Calculated properties

## bare C54-phase TiSi2(001), surface Ti atom (bonded to 8 Si, and to Cl and W of the adsorbate; level with the adsorbate-free surface's top heavy atom; one of 2 alike) beside intact adsorbed WCl5, areal coverage of 0.64 per square nanometer
RPBE ΔSCF on r2SCAN+rVV10 geometries results
remark: its lab check passed, but had no case like this; the thin slab distorts; the surface is metastable, as it has a lower form; its calibration, in a metal, may not carry over; at best metastable, as a reacted form is lower
core-level Ti 2p3/2 binding energy (from the Fermi level, calibrated to one measured line): 454.00 eV

## clean rutile-TiO2(110) slab, surface Ti atom (bonded to 5 O, and to N of the adsorbate; 0.7 Å below the adsorbate-free surface's top heavy atom) beside the adsorbed product of the step SiH3(NiPr2) → SiH3* + NiPr2*, areal coverage of 0.87 per square nanometer
r2SCAN ΔSCF on r2SCAN+rVV10 geometries results
remark: its lab check passed, but had no case like this; its calibration, in a metal, may not carry over; the product may have lower forms; less sure for a transition metal in a compound
core-level Ti 2p3/2 binding energy (from the vacuum level of the adsorbate-free surface, calibrated to one measured line): 463.13 eV

## hydroxylated monoclinic HfO2(-111), with 2.3 terminal OH, 2.3 bridging OH and 2.3 H2O per nm², Ti atom (in C9H21O3Ti; bonded to 3 O, and to 3 O of the surface) of the adsorbed product of the step O-H* + Ti(OiPr)4 → O-Ti(OiPr)3* + iPrOH, coverage 0.76 per nm²
HSE06 ΔSCF on r2SCAN+rVV10 geometries results
remark: its lab check passed, but had no case like this; its calibration, in a metal, may not carry over; the product may have lower forms; less sure for a transition metal in a compound
core-level Ti 2p3/2 binding energy (from the vacuum level of the adsorbate-free surface, calibrated to one measured line): 462.57 eV

## amorphous Ta2O5 between TiN(001) electrodes with 5.2 more O per nm², Ti atom (bonded to 4 O at 1.82 to 2.06 Å and 1 N at 1.95 Å; bonded to the added O; 1.9 Å into the amorphous Ta2O5 from the electrode's outer plane) at interstitial O (1.8 Å into the amorphous Ta2O5 from the electrode's outer plane) in a stack
LAK ΔSCF on r2SCAN geometries results
remark: atoms' shifts narrowly missed their lab check; one small model of the interface; includes a wider rearrangement of the stack; atoms move off their sites; a final state screened by an electron from the metal, up to 1 eV under the poorly screened one
core-level Ti 2p3/2 binding energy (from the Fermi level, calibrated to one measured line): 456.53 eV
core-level Ti 2p binding-energy shift (relative to the mean line inside the electrode without the defect): 1.61 eV

## adsorbate-free Ir(111), Ti atom (in C6H18N3Ti; bonded to 3 N, and to 3 Ir of the surface) of the adsorbed product of the step Ti(NMe2)4 → Ti(NMe2)3* + NMe2*, areal coverage of 0.98 per square nanometer
r2SCAN ΔSCF on r2SCAN+rVV10 geometries results
remark: its lab check passed, but had no case like this; its calibration, in a metal, may not carry over; the product may have lower forms; less sure for a transition metal in a compound
core-level Ti 2p3/2 binding energy (from the Fermi level, calibrated to one measured line): 454.83 eV

## hydroxylated bixbyite In2O3(111), with 3.4 bridging OH per nm², Ti atom (in C6H18N3Ti; bonded to 3 N, and to O of the surface) of the adsorbed product of the step O-H* + Ti(NMe2)4 → O-Ti(NMe2)3* + HNMe2, coverage 0.56 per nm²
HSE06 ΔSCF on r2SCAN+rVV10 geometries results
remark: its lab check passed, but had no case like this; its calibration, in a metal, may not carry over; the product may have lower forms; less sure for a transition metal in a compound
core-level Ti 2p3/2 binding energy (from the vacuum level of the adsorbate-free surface, calibrated to one measured line): 460.46 eV

## adsorbate-free Mo(110), Ti atom (in Br4Ti; bonded to 4 Br, and to 4 Mo of the surface) of reacted TiBr4 (split into Br2Ti (on Mo) and 2 × Br (on Mo)), areal coverage of 0.89 per square nanometer
PBEsol ΔSCF on r2SCAN+rVV10 geometries results
remark: its lab check passed, but had no case like this; its calibration, in a metal, may not carry over; other products may be lower; less sure for a transition metal in a compound
core-level Ti 2p3/2 binding energy (from the Fermi level, calibrated to one measured line): 454.18 eV

## bare TiN(100) surface, surface Ti atom (bonded to 5 N, and to O and Al of the adsorbate; 0.1 Å below the adsorbate-free surface's top heavy atom) beside the adsorbed product of the step AlMe2(OiPr) → AlMe(OiPr)* + Me*, areal coverage of 0.86 per square nanometer
RPBE ΔSCF on r2SCAN+rVV10 geometries results
remark: its lab check passed, but had no case like this; the program warned about the relaxation's electronic state; its calibration, in a metal, may not carry over; the product may have lower forms
core-level Ti 2p3/2 binding energy (from the Fermi level, calibrated to one measured line): 454.52 eV